formula  system  theory  remark  result
AlN(10-10) fully covered with Al-NH2 and N-H groups (one NH2 per top Al, one H per top N)  N atom (bonded to 2 C and Hf; accepting an H bond from N; one of 3 alike) of intact adsorbed Hf(NMe2)4, adsorbed at a surface density of 1.08 × 10¹⁴ per cm²  PBEsol ΔSCF on r2SCAN+rVV10 geometries  not checked against measurements  N 1s core-electron binding energy shift (ΔCEBE) relative to N coordinated by 2 C and one Hf in the free TDMAH molecule -1.48 eV
amorphous InGaZnO4 bearing 6.9 OH groups per square nanometer  N atom (in C12H33HfN4; bonded to H, 2 C and Hf) of reacted Hf(NEtMe)4 (turned into C12H33HfN4 (with H from the slab, on Ga and O)), adsorbed at a surface density of 0.43 × 10¹⁴ per cm²  HSE06 ΔSCF on r2SCAN+rVV10 geometries  not checked against measurements; one small patch, and a learned potential made the glass; the surface is metastable, as it has a lower form; other products may be lower  N 1s binding energy shift vs. N bound to 2 C and Hf in gaseous TEMAH 1.70 eV
amorphous HfO2 with 6.7 OH per nm²  N atom (bonded to 2 C and Ta, and to Hf of the surface) of intact adsorbed Ta(NMe2)5, coverage 0.84 per nm²  HSE06 ΔSCF on r2SCAN+rVV10 geometries  not checked against measurements; one small patch, and a learned potential made the glass; a bond of the surface opens  core-level N 1s binding-energy shift relative to N bonded to 2 C and Ta in gaseous Ta(NMe2)5, a mean over 5 such atoms -0.22 eV
(101) face of alpha-cristobalite SiO2 carrying 4.9 hydroxyls per square nanometre as single silanols  N atom (in a molecule with no bond to the surface; bonded to H and 2 C; accepting an H bond from O) of intact adsorbed HNEt2, adsorbed at a surface density of 0.61 × 10¹⁴ per cm²  PBEsol ΔSCF on r2SCAN+rVV10 geometries  not checked against measurements; at best metastable, as a reacted form is lower  core-level N 1s binding-energy shift (relative to N bonded to H and 2 C in gaseous HNEt2) 0.75 eV